gaseous CHClI2, name: chlorodiiodomethane / binary-encounter-Bethe (BEB) theory on G0W0 levels//ωB97X-D3(BJ) (remark: not checked against measurements) / peak position of the electron-impact ionization cross section 59 eV